Simulation summary

Q: What does r2SCAN+rVV10 give for Cs2AgCdCl5 [Cmc21]?
A: The nearest neighbours (Ag–Cl) is 2.45 Å, the nearest neighbours (Cd–Cl) is 2.54 Å and the nearest neighbours (Cs–Cl) is 3.33 Å.

Task: estimate the r2SCAN+U shifted to the HSE06 gap result for MgFe2F6 [Pnnm].
Answer: onset of direct absorption at 1 per μm 6.06 eV, calculated onset above band gap 2.22 eV, onset of direct absorption at 10 per μm 8.15 eV, direct absorption at 589 nm 0.00 per μm and efficiency of an ideal solar cell 0.5 μm thick by direct absorption 0.0 %

Task: estimate the r2SCAN+rVV10 result for Sb-121 Moessbauer spectrometry of K5CuSb2 [R-3m].
Answer: isomer shift against InSb (Sb) 1.22 mm/s, quadrupole coupling (Sb) -0.34 mm/s, field gradient Vzz (Sb) 0.77 ×10²¹ V/m² and field gradient's asymmetry (Sb) 0.00

Q: What does r2SCAN+rVV10 give for anti-PbCl2-type rubidium telluride?
A: The shear modulus is 5.6 GPa, the Young's modulus is 14.7 GPa, the Poisson ratio is 0.31, the density is 3.68 g/cm³, the hydrostatic bulk modulus is 12.3 GPa and the universal anisotropy index is 0.74.
In the lab, Rb2Te (phase not stated) shows a density of 3.62 g/cm³ (pycnometric).

Task: estimate the r2SCAN result for Y3SnB [Pm-3m].
Answer: formation energy -0.60 eV per atom

Q: What does r2SCAN give for Mg6Sb2PN [Fm-3m]?
A: The formation energy is -0.65 eV per atom.

Task: estimate the HSE06 result for RbK2TlBr4 [P2/m].
Answer: calculated band gap 4.65 eV

Q: What does r2SCAN give for Cs2PdHg2H4 [I4/mmm]?
A: The mean Bader basin volume (Cs) is 38.5 Å³, the mean Bader basin volume (Pd) is 20.2 Å³, the mean Bader basin volume (Hg) is 36.7 Å³ and the mean Bader basin volume (H) is 12.0 Å³.